Simulation summary

- CsCl3 (R-3m, No. 166): DFT-LDA bulk modulus 20 GPa